Simulation summary

compound; space group; theory; result
Ba2Bi2O2S3; C2/m, no. 12; HSE06 hybrid DFT; mean nearest-neighbour (NN) distance of sulfur for a coordination number of 2 2.827 angstrom
SrLaAgS3; C2/m, no. 12; r2SCAN meta-GGA; mean nearest-neighbour (NN) distance of sulfur for a coordination number of 2 2.772 angstrom
KGaGeSe2S2; C2, no. 5; r2SCAN meta-GGA; "mean nearest-neighbour (NN) distance of sulfur for a coordination number of 2 2.267 angstrom; mean nearest-neighbour (NN) distance of selenium for a coordination number of 2 2.398 angstrom"